Calculated properties

With DFT-r2SCAN, we obtain for Hf₇TiZn₂Ge₂C₄ [Cm] (near configuration) a d_min(Ti–Ti) of 2.915 Å.
Calculations on Ta₁₁TiAl₃C₉ [Cm] (intermediate pair configuration) with DFT-r2SCAN yield a d_min(Ti–Ti) of 5.403 Å.
With DFT-r2SCAN, we obtain for TiGa₆AlAs₈ [P1] (near configuration) a d_min(Ti–Ti) of 3.680 Å.
Calculations on Hf₇TiIr₄ [Cm] (dopants far apart) with DFT-r2SCAN yield a d_min(Ti–Ti) of 4.807 Å.